ligand redistribution Rh(CH2CHCH2)(CO)2(g) + Si2H6(g) → RhH(CO)2(g) + CH2CHCH2SiH2SiH3(g) | PBE0-D3(BJ)//ωB97X-D3(BJ) (remark: not checked against measurements) | enthalpy of reaction at 298 K 115.3 kJ mol⁻¹
gas-phase reaction SnH3(CF3) → SnH2 + CHF3 | ωB97M-V//PBE0-D3(BJ) (remark: not checked against measurements) | reaction enthalpy at 298 K 40.9 kJ mol⁻¹ | Gibbs free energy change of the reaction at 298 K and 1 bar -3 kJ mol⁻¹ | Gibbs free energy change of the reaction at 500 K and 1 bar -34 kJ mol⁻¹ | Gibbs free energy change of the reaction at 700 K and 1 bar -62 kJ mol⁻¹
vapor-phase NH3 addition to MoOCl3 producing Mo(NH2)(OH)Cl3 | CCSD(T)//ωB97X-D3(BJ) (remark: not checked against measurements) | enthalpy of reaction at 298 K 10.4 kJ mol⁻¹
gas-phase reaction ZrEt4 + H2S → ZrEt3(SH) + C2H6 | ωB97M(2)//PBE0-D3(BJ) (remark: not checked against measurements) | reaction enthalpy at 298 K -161.3 kJ mol⁻¹
gas-phase reaction WMe6 + H2O → WMe5(OH) + CH4 | ωB97M(2)//PBE0-D3(BJ) (remark: not checked against measurements) | reaction enthalpy at 298 K -138.5 kJ mol⁻¹
gas-phase reaction CH3C(O)NCH2 → CH3CO + CH2N | r²SCAN+rVV10//PBE0-D3(BJ) (remark: not checked against measurements) | reaction enthalpy at 298 K 290.1 kJ mol⁻¹
gas-phase reaction NbCl5 + HF → NbFCl4 + HCl | r²SCAN-D4//PBE0-D3(BJ) (remark: not checked against measurements) | reaction enthalpy at 298 K -29.7 kJ mol⁻¹
gas-phase reaction HfCl4 + SiH(OSiH3)3 → Hf(Si(OSiH3)3)Cl3 + HCl, second reactant: a molecular model of a hydride; surface modeled: silica | r²SCAN-D4//ωB97X-D3(BJ) (remark: not checked against measurements; the new group bends back onto the metal, which a surface may not allow) | enthalpy of reaction at 298 K 223.1 kJ mol⁻¹
gas-phase reaction GeH3(NH2) → GeH2 + NH3 | ωB97M-V//PBE0-D3(BJ) (remark: not checked against measurements) | reaction enthalpy at 298 K 136.5 kJ mol⁻¹ | Gibbs free energy change of the reaction at 298 K and 1 bar 96 kJ mol⁻¹ | Gibbs free energy change of the reaction at 500 K and 1 bar 68 kJ mol⁻¹ | Gibbs free energy change of the reaction at 700 K and 1 bar 41 kJ mol⁻¹
gas-phase reaction As(OtBu)3 → As(OH)(OtBu)2 + Me2C=CH2 | CCSD(T)//PBE0-D3(BJ) (remark: not checked against measurements) | reaction enthalpy at 298 K 57.1 kJ mol⁻¹
the gas-phase abstraction Ru(C2H5)Cp(CO)2 + NH2 → Ru(CH3CH)Cp(CO)2 + NH3 | PW6B95-D3(BJ)//ωB97X-D3(BJ) (remark: the same calculation in ωB97M-V missed its lab check on transition metals' reaction enthalpies) | enthalpy of reaction at 298 K -44.9 kJ mol⁻¹
oxo-transfer reaction MoOCl3 + CO → MoCl3 + CO2 in the gas phase | PBE0-D3(BJ)//ωB97X-D3(BJ) (remark: the same calculation in ωB97M-V missed its lab check on transition metals' reaction enthalpies) | enthalpy of reaction at 298 K 8.1 kJ mol⁻¹
gas-phase reaction Ti(C5Me5)H(OMe)2 → Ti(C5Me5)(OMe) + MeOH | ωB97M-V//PBE0-D3(BJ) (remark: not checked against measurements) | reaction enthalpy at 298 K 235.0 kJ mol⁻¹ | Gibbs free energy change of the reaction at 298 K and 1 bar 176 kJ mol⁻¹ | Gibbs free energy change of the reaction at 500 K and 1 bar 135 kJ mol⁻¹ | Gibbs free energy change of the reaction at 700 K and 1 bar 95 kJ mol⁻¹
gas-phase reaction Al(dmap)Cl2 → Al(CH3NCH2CH(CH3)O)Cl2 + CH3, dmap: 1-dimethylamino-2-propoxide | ωB97M(2)//PBE0-D3(BJ) (remark: not checked against measurements) | reaction enthalpy at 298 K 342.3 kJ mol⁻¹
the gas-phase reaction InH2F → InH + HF | PBE0-D3(BJ) (remark: not checked against measurements) | reaction enthalpy at 298 K 76.8 kJ mol⁻¹ | reaction entropy change at 298 K, 1 bar 116 J/(mol K)
gas-phase reaction MoH2Cp2 + Si(OH)(OSiH3)3 → MoHCp2(OH) + SiH(OSiH3)3, second reactant: a molecular model of a lone silanol; surface modeled: silica | PBE0-D3(BJ)//ωB97X-D3(BJ) (remark: not checked against measurements) | enthalpy of reaction at 298 K 146.9 kJ mol⁻¹